We ran r2SCAN+rVV10 on a free-standing ZrO2 slab (parent phase: antipolar orthorhombic Pbca, orientation: (100), cation layers: 5) (Miller indices referred to a 10.1 × 5.3 × 5.1 Å cell, clean surface) (remark: not checked against measurements; it may have no barrier to the lower form; only metastable) and found that its effective coordination number in cation layer 1 (counted from the face with the higher vacuum level) is 5.4, its effective coordination number in cation layer 2 (counted from the face with the higher vacuum level) is 6.8, its effective coordination number in cation layer 3 (counted from the face with the higher vacuum level) is 6.2, its effective coordination number in cation layer 4 (counted from the face with the higher vacuum level) is 6.4 and its effective coordination number in cation layer 5 (counted from the face with the higher vacuum level) is 4.9.
When a free-standing (211) film of 5 cation layers cut from antipolar orthorhombic (Pbca) HfO2 (indexed on a 10.0 × 5.2 × 5.0 Å cell, with 4 H2O taken up on each face per 89 Å² cell) is calculated with r2SCAN+rVV10 (remark: not checked against measurements; sensitive to the arrangement of H), the effective coordination number in cation layer 1 (counted from the face with the higher vacuum level) is 6.5, the effective coordination number in cation layer 2 (counted from the face with the higher vacuum level) is 6.8, the effective coordination number in cation layer 3 (counted from the face with the higher vacuum level) is 6.9, the effective coordination number in cation layer 4 (counted from the face with the higher vacuum level) is 6.9 and the effective coordination number in cation layer 5 (counted from the face with the higher vacuum level) is 6.5.
When a free-standing (010) slab of monoclinic (P21/c) Hf0.5Zr0.5O2 with 6 cation layers (alternating Hf and Zr planes, 2 NH3 adsorbed per 27 Å² cell on each surface) is calculated with r2SCAN+rVV10 (remark: not checked against measurements; sensitive to the arrangement of H), the effective coordination number in cation layer 1 (counted from the face with the higher vacuum level) is 6.5, the effective coordination number in cation layer 2 (counted from the face with the higher vacuum level) is 6.7, the effective coordination number in cation layer 3 (counted from the face with the higher vacuum level) is 6.8, the effective coordination number in cation layer 4 (counted from the face with the higher vacuum level) is 6.7, the effective coordination number in cation layer 5 (counted from the face with the higher vacuum level) is 6.7 and the effective coordination number in cation layer 6 (counted from the face with the higher vacuum level) is 6.5.
When a free-standing (010) film of 2 cation layers cut from brookite (Pbca) TiO2 (indexed on a 9.2 × 5.4 × 5.1 Å cell, bare) is calculated with r2SCAN+rVV10 (remark: not checked against measurements; the film left that phase as it relaxed, and what it became depends on the search), the effective coordination number in cation layer 1 (counted from the surface, mean of both faces) is 4.6.
We ran r2SCAN+rVV10 on a free-standing (100) film of 2 cation layers cut from rutile (P42/mnm) SnO2 (bare) (remark: not checked against measurements) and found that its effective coordination number in cation layer 1 (counted from the surface, mean of both faces) is 4.8.
When a free-standing α-Al2O3(11-20) slab (corundum, R-3c) with 6 cation layers (top and bottom surfaces each with 2 O swapped for as many NH per 36 Å², Miller indices of the 4.8 × 4.8 × 13.0 Å cell) is calculated with r2SCAN+rVV10 (remark: not checked against measurements), the effective coordination number in cation layer 1 (counted from the surface, mean of both faces) is 4.7, the effective coordination number in cation layer 2 (counted from the surface, mean of both faces) is 5.8 and the effective coordination number in cation layer 3 (counted from the surface, mean of both faces) is 5.8.
We ran r2SCAN+rVV10 on an unsupported (11-20) nanosheet of 10 cation layers taken from the wurtzite polymorph of ZnO (P6_3mc) (H2O coverage of 2 per 29 Å² on each side) (remark: not checked against measurements; sensitive to the arrangement of H) and found that its effective coordination number in cation layer 1 (counted from the face with the higher vacuum level) is 3.9, its effective coordination number in cation layer 2 (counted from the face with the higher vacuum level) is 4.0, its effective coordination number in cation layer 3 (counted from the face with the higher vacuum level) is 4.0, its effective coordination number in cation layer 4 (counted from the face with the higher vacuum level) is 4.0, its effective coordination number in cation layer 5 (counted from the face with the higher vacuum level) is 4.0 and its effective coordination number in cation layer 6 (counted from the face with the higher vacuum level) is 4.0.
We ran r2SCAN+rVV10 on an unsupported (0001) nanosheet of 10 cation layers taken from the wurtzite polymorph of AlN (P6_3mc) (2×2 supercell, 3 OH⁻ adsorbed on the positive surface and as many H⁺ on the negative surface per 33 Å² cell) (remark: not checked against measurements) and found that its effective coordination number in cation layer 1 (counted from the polarization's positive face) is 4.4, its effective coordination number in cation layer 2 (counted from the polarization's positive face) is 4.0, its effective coordination number in cation layer 3 (counted from the polarization's positive face) is 4.0, its effective coordination number in cation layer 4 (counted from the polarization's positive face) is 4.0, its effective coordination number in cation layer 5 (counted from the polarization's positive face) is 4.0 and its effective coordination number in cation layer 6 (counted from the polarization's positive face) is 4.0.